ordered Sc0.8Al0.2N(100) slab in C2/m, no. 12, 4.5 Å film
functional: SevenNet-0+D3(BJ) (machine-learned potential)
E_surf: 3.66 J/m^2